- SiO₂ (amorphous, 4.1 surface OH per nm²), C atom (in C6H16N2Zr; bonded to 3 H and C; one of 2 alike) of the adsorbed product of the step O-H* + O-Zr(NEtMe)3* → (O)2Zr(NEtMe)2* + HNEtMe (earlier: Zr(NEtMe)4 binds at O-H and loses NEtMe as HNEtMe), surface coverage 0.69 nm⁻²: HSE06 ΔSCF on r²SCAN+rVV10 geometries (remark: its lab check passed, but had no case like this; one small patch, and a learned potential made the glass; the surface is metastable, as it has a lower form; the product may have lower forms) C 1s binding energy (referenced to the vacuum level of the adsorbate-free surface, calibrated to one measured line) 290.06 eV
- monoclinic hafnium oxide, defect pair of Sn on the Hf site and W on the Hf site, charge +1, spin 1/2, about C1 symmetry, nucleus: W with 7 O at 1.93 to 2.21 Å, part of the defect and with the most spin: DD-PBE0 on HSE06 geometries spin-up minus spin-down electron count in the atom's Voronoi cell 0.748 electrons
- wurtzite AlN (P63mc), Be on Al's site next to Zn on Al's site, charge +1, spin 3/2, about Cs symmetry, nucleus: Zn with 4 N at 1.91 to 2.17 Å, part of the defect, 5.13 Å from the atom with the most spin: DD-PBE0 on HSE06 geometries (remark: a lower, rearranged state exists; a state with opposed spins is lower; the ground state is unsure) ⁶⁷Zn electric quadrupole coupling e²qQ/h -44.9 MHz, spin-up minus spin-down electron count in the atom's Voronoi cell 0.104 electrons